| Compound | Space group | Case | Method | on-site spring constant k_min of iridium in the most compliant direction [eV/Å²] | Intermediate principal value of the onsite force-constant tensor Φ_ii of the iridium atom [eV/Å²] | Ir self-force constant along the stiffest principal axis [eV/Å²] |
|---|---|---|---|---|---|---|
| 4H-SiC | P63mc | Ir on C's site, 4H polytype, quasi-cubic (k) C site, charge -1, Ir relaxed off the site | r²SCAN | 25.3 | 25.8 | 32.3 |